Computed values

Mg2In (space group P-62m); r2SCAN; theoretical VBM–CBM gap 0.00 eV [expt.: band gap = 0 eV (a metal, no gap)]